Calculated properties

an O vacancy with added N near the interface of amorphous Al2O3 on SnO(001), 1.1 Å into the amorphous Al2O3 from interface 1
functional: HISS
remark: one site in one model; not checked against measurements
N binding energy E$_b$ (free-atom reference, E$_F$ at the SnO VBM, positive = bound): 6.06 eV
energy cost of removing the bound N as a free atom with E$_F$ at mid-gap of SnO: 6.26 eV
binding energy with respect to free atomic nitrogen for a Fermi level at the SnO conduction-band edge (positive means favourable): 6.46 eV

O vacancy with added N near the amorphous Hf$_{0.5}$Zr$_{0.5}$O$_2$/amorphous SiO$_2$ interface, at a depth of 1.2 Å in amorphous Hf$_{0.5}$Zr$_{0.5}$O$_2$ from interface 1
functional: HSE06
remark: one site in one model; a nearby site is lower; a lower state of another sort isn't counted; a lower structure may be missing; not checked against measurements
N binding energy with E$_F$ at midgap of a-Hf$_{0.5}$Zr$_{0.5}$O$_2$ (free-atom reference, positive = bound): 4.01 eV